Computed values

crystal & symmetry & system & method & result \\
\hline
α-ZrBa2F8 & - & (100)-oriented surface, top layer Ba, then 2 F, from the bulk band edges & HSE06 & conduction band minimum below the vacuum level 0.43 eV \\
cesium lanthanum sulfate & P21/c & (100)-oriented surface, top layer Cs, then 2 O & r2SCAN & outward relaxation of surface Cs atoms relative to the slab center -0.32 Å \\